Computed values

Task: estimate the GGA-PBEsol result for a (10-10)-oriented surface of trigonal FeMnTe2 in P-3m1 (7.0 Å slab).
Answer: work function φ 4.51 eV

Task: estimate the revPBE result for the (001) surface of LiH in Fm-3m (16.1 Å film).
Answer: calculated VBM–CBM gap 2.53 eV